Fe3Ni20B6 (Fm-3m): theory against experiment

Lattice constant a: calculated: PBE 10.45 Å; PBEsol 10.33 Å; r²SCAN 10.37 Å | lab: 10.501 Å (Cr23C6 type)